Task: estimate the r²SCAN result for an O atom (bonded to 4 In; 3.60 Å from the defect) at interstitial H (charge +1; as a hydroxyl; nearest metals Ga at 2.5 Å, In at 2.7 Å, Ga at 2.9 Å, Ga at 3.2 Å and In at 3.2 Å) in a-In-Ga-O (cation ratio In:Ga = 3:1) (remark: not checked against measurements; a learned potential made the glass; without the cell's charged background, about 0.2 eV higher per unit of positive charge; with the core hole its sign may differ).
Answer: initial-state O 1s binding-energy shift (relative to its element's mean in the defect-free film) 0.53 eV and initial-state O 1s binding-energy shift (relative to the same atom without the defect) 0.12 eV

Task: estimate the r²SCAN result for a C interstitial defect (C_{i}) in α-alumina (charge 0, C1 symmetry, local vibrational mode: the 2nd highest of 2, an asymmetric Al-C-Al stretch).
Answer: share of the mode's kinetic energy (on the defect's C) 0.71, share of the mode's kinetic energy (on an Al 1.91 Å from the defect's C) 0.18, share of the mode's kinetic energy (on an Al 1.97 Å from the defect's C) 0.06 and angle of the motion from the c axis (for the defect's C) 52 degrees

Task: estimate the ωB97X-D3(BJ) result for the reactant complex (RC) for the ligand-exchange reaction IrF6 + TiCl4 → IrClF5 + TiCl3F in the gas phase (on the quartet potential energy surface).
Answer: entropy at 298 K and 1 bar relative to the separated reactants -139.1 J/(mol K), F-Ti distance (additional bond between the two reactants) 2.12 Å, F-Ti Mayer bond order (additional bond between the two reactants) 0.36, total Hirshfeld charge on the first reactant's atoms -0.22 e and net spin population on the first reactant's atoms 2.00

Task: estimate the rev-vdW-DF2 result for adsorbed Al(N(CH3)2)(C2H5) on the Al-terminated (110) facet of Al3Ta.
Answer: work function change on adsorption (one adsorbate per 1.4 nm²) -0.39 eV and highest harmonic wavenumber of the adsorbate 2974 cm-1

Q: What does r²SCAN give for an O atom (bonded to 1 In, 1 Ga and 2 Zn; 3.50 Å from the defect) at interstitial H (charge +1; as a hydroxyl; nearest metals Zn at 2.4 Å, Zn at 2.5 Å, In at 2.6 Å, In at 2.8 Å and Ga at 3.3 Å) in amorphous InGaZnO4 (cooled at 3 K/ps) (remark: such values missed their lab check; a learned potential made the glass)?
A: The quadrupole coupling C_Q of ¹⁷O is 2.68 MHz and the field-gradient asymmetry η is 0.15.

Task: estimate the r²SCAN+rVV10 result for the reaction [CH3O3S]* + HfCl4 → Cl* + [CH3O3S]HfCl3 at a full inhibitor layer of methanesulfonic acid (bound by MeSO3H + NH2* → CH3SO3* + NH3; 3.4 per nm²) on amorphous Si3N4 with 4.3 NH2 and 4.3 NH per nm² (1.16 nm² cell) (remark: not checked against measurements; from a constrained structure, not a true saddle; its edge-sharing tetrahedra may be unusually reactive; one patch of a glass that a learned potential made; the slab has a lower form).
Answer: transition-state energy (relative to the separated reactants) 0.56 eV and activation barrier (from the adsorbed state) 1.97 eV

Task: estimate the HSE06 on r²SCAN geometries result for an O atom (bonded to 1 In and 3 Ga at 1.84 to 2.39 Å) in In-Ga-Zn oxide (amorphous, 1:2:1 metal atomic ratio) (pristine, quenched model 3) (remark: such values missed their lab check; a learned potential made the glass).
Answer: quadrupole coupling C_Q of ¹⁷O 3.12 MHz

Q: What does r²SCAN+rVV10 give for a free-standing ZrO2 slab (parent phase: polar orthorhombic Pca21, orientation: (001), cation layers: 6) (1 by 2 cell, polar axis c, positive face gains 1 F⁻ and negative face has as many O swapped out for F per 53 Å² cell) (remark: not checked against measurements)?
A: The spacing between cation layers 1 and 2 (counted from the polarization's positive face) is 2.482 Å, the spacing between cation layers 2 and 3 (counted from the polarization's positive face) is 2.588 Å, the spacing between cation layers 3 and 4 (counted from the polarization's positive face) is 2.550 Å, the spacing between cation layers 4 and 5 (counted from the polarization's positive face) is 2.589 Å and the spacing between cation layers 5 and 6 (counted from the polarization's positive face) is 2.555 Å.

Task: estimate the HSE06-D3(BJ)//r²SCAN+rVV10 result for the ligand transfer F* + AlCl(CH3)2 → Cl* + AlF(CH3)2, which hands Cl to a top Hf atom (originally bonded to 5 F and 3 O) on fluorinated (-111) facet of m-HfO2 carrying 18.3 F per square nanometre (periodic surface cell, 1.31 nm² in area) (remark: r2SCAN+rVV10 missed its lab check on barriers; a lower path may exist; the starting site has a lower form; the surface is metastable, as it has a lower form).
Answer: activation barrier (from the adsorbed state) 0.86 eV, transition-state energy (relative to the separated reactants) -0.72 eV and reverse barrier (from the adsorbed products) 0.36 eV

Task: estimate the r²SCAN result for Zn substituting for Al (ZnAl) in CuAl2 (copper dialuminide) in I4/mcm, No. 140.
Answer: relaxation volume (192-site supercell) -0.8 Å³, distance from the defect atom to the nearest Cu atom 2.57 Å and Bader charge of the Zn defect atom -0.07 e

Q: What does GGA-PBEsol give for polar orthorhombic (Pca21) ZrO2 with Ce on 12.5% of the cation sites, with the dopants filling adjacent cation planes in turn, normal to the polar phase's b axis (stress-free, Zr28Ce4O64 cell) (remark: not checked against measurements)?
A: The Hill bulk modulus is 207 GPa and the Hill shear modulus is 93 GPa.

Task: estimate the r²SCAN result for an In atom (neighbours O at 2.06, 2.17, 2.22 and 2.34 Å; H at 1.93 and 1.94 Å; nearest metal In at 2.88 Å; 1.93 Å from the defect) at an O vacancy holding two H (charge 0; as two H on metals; the missing O was bonded to 2 In and 2 Zn; nearest metals In at 2.2 Å, In at 2.2 Å, Zn at 2.6 Å, Zn at 3.1 Å and In at 3.7 Å) in amorphous In-Ga-Zn oxide (In:Ga:Zn = 2:1:2) (remark: not checked against measurements; a learned potential made the glass; with the core hole its sign may differ).
Answer: initial-state In 1s binding-energy shift (relative to its element's mean in the defect-free film) -0.09 eV and initial-state In 1s binding-energy shift (relative to the same atom without the defect) -0.36 eV

Q: What does ωB97M-V//ωB97X-D3(BJ) give for the gas-phase dissociative electron attachment e⁻ + Si(nBu)F3 → Si(nBu)F2⁻ + F (remark: not checked against measurements)?
A: The thermochemical threshold energy at 0 K is 5.33 eV.

Q: What does RPBE//rev-vdW-DF2 give for the elementary step Al(CH3)Cl* → Al(CH3)* + Cl* at the Al/Ni-terminated (110) surface of NiAl (remark: no saddle was found on the path)?
A: The energy of the proposed path's top above the adsorbed reactant is 0.51 eV.

Task: estimate the ωB97M-V/C-PCM//B3LYP-D4 result for the aqueous cleavage of the B-O bond of B(OH)2-OSi(OH)3 (a cluster model of borosilicate glass) by water (helped by ethylenediamine) (3 additional explicit H₂O, etchant at 1 mol L⁻¹, associative reaction path) (remark: this method missed its lab check; in ωB97M-V/SMD it lies below a neighboring minimum, so is no barrier from that side).
Answer: Gibbs energy of the second transition state relative to the separated reactants (2 H transfers, 25 °C) 34.0 kJ/mol

Q: What does DD-PBE0 on HSE06 geometries give for the Co-B pair (Co_{i}–B_{Si}) in diamond cubic silicon (charge 0, spin 1, about C3v symmetry, nucleus: Si with 4 Si at 2.36 to 2.41 Å and 1 Co at 2.44 Å, 2.44 Å from the atom with the most spin, mean of 3 alike) (remark: the isotropic part lacks core polarization)?
A: The isotropic ²⁹Si hyperfine coupling a is -6.11 MHz and the axial ²⁹Si hyperfine coupling b (A∥ = a + 2b) is 1.59 MHz.